[r2SCAN shifted to the HSE06 gap] Tl2Cu2TeO6 [C2/m, monoclinic]: n_∞ = 2.29, high-frequency dielectric constant = 5.22, refractive index n (λ = 589 nm) = 2.47, Δn(λ → ∞) = 0.182, double refraction for 589 nm light = 0.267, absorption threshold for vertical transitions at α = 1 μm⁻¹ = 2.81 eV
[HSE06] Ba(VO)2(AsO4)2 [Cc, monoclinic]: calculated direct band gap = 3.84 eV